Compound, Symmetry, Method, Result
C20H22CuN4O8, P-1, r2SCAN+rVV10, electron mass (at 2° from a) 45 m_e
Sr2YMnO5, Cmc21, r2SCAN+U, electron mass (along c) 2.1 m_e; electron mass (along a) 3.1 m_e; electron mass (along b) 13 m_e
Mn2ScO4, Imma, r2SCAN+U, electron mass (along a) 1.1 m_e; electron mass (along b) 3.0 m_e; electron mass (along c) 4.0 m_e
Tl2PtBr2Cl4, I4/mmm, r2SCAN+rVV10, electron mass (in the ab plane) 0.65 m_e; electron mass (along c) 0.43 m_e
Tl3MnCl5, I4/mcm, r2SCAN+U+rVV10, electron mass (in the ab plane) 0.77 m_e; electron mass (along c) 8.2 m_e
MoO3, Cmcm, r2SCAN+rVV10, electron mass (along a) 0.17 m_e; electron mass (along c) 0.21 m_e
Sr2YbMoO6, P21/c, r2SCAN+U, electron mass (at 8° from the normal to the bc plane) 9.0 m_e; electron mass (along b) 12 m_e; electron mass (at 8° from c) 12 m_e
Mn2Sb2O7, P3121, r2SCAN+U, electron mass (in the ab plane) 0.30 m_e; electron mass (along c) 0.32 m_e
Na3Bi2NpS6, C2/m, DFT-r2SCAN, electron mass (at 2° from a) 0.57 m_e; electron mass (along b) 0.58 m_e; electron mass (at 2° from the normal to the ab plane) 22 m_e
ordered Sr0.5Ca0.5CuO2, I4/mmm, DFT-r2SCAN, electron mass (in the ab plane) 0.54 m_e; electron mass (along c) 4.9 m_e
CsZnUTe3, Cmcm, r2SCAN+rVV10, electron mass (along a) 0.17 m_e; electron mass (along c) 1.2 m_e; electron mass (along b) 5.3 m_e
Al2Se5, C2/m, r2SCAN+rVV10, electron mass (along b) 0.15 m_e; electron mass (at 16° from c) 0.52 m_e; electron mass (at 16° from the normal to the bc plane) 1.6 m_e